First-principles data

Compound, Symmetry, Method, Result, experiment
cubic GdS, Fm3̄m, r²SCAN, formation energy -2.27 eV/atom, "formation enthalpy -440 kJ/mol (298 K, solution calorimetry)"
rhombohedral Ga₆In₁₂Ag, R3̄, r²SCAN, volume 24.6 Å³/atom, -
monoclinic AuMg₁₁Sr, C2/m, r²SCAN, calculated band gap with spin-orbit coupling 0.00 eV, -
monoclinic AgPd₈As₂, Cm, r²SCAN, "electrons per atom (filled shells, As 4p) 3.3; band centre from the Fermi level (filled shells, As 4p) -5.00 eV", -
tetragonal In₂GeTe, I4̄2d, r²SCAN+rVV10, hole mass (in the ab plane) 0.34 m_e; hole mass (along c) 0.43 m_e, -
hexagonal PdMg₅, P6̄2m, r²SCAN, field gradient Vzz (Pd) 0.09 ×10²¹ V/m²; field gradient's asymmetry (Pd) 0.00; quadrupole coupling size (Pd) 1.50 MHz; highest NQR line (Pd) 0.449 MHz, -
rhombohedral Co₁₅Cr₂Y₂, R3̄m, r²SCAN, states at the Fermi level 0.83 per eV per atom, -
monoclinic C₃H₉ClN₂O₂, P2₁, r²SCAN+rVV10, "electrons per atom (filled shells, N 2p) 4.0; band centre from the valence band top (filled shells, N 2p) -6.04 eV; electrons per atom (filled shells, Cl 3p) 5.7; band centre from the valence band top (filled shells, Cl 3p) -0.53 eV", -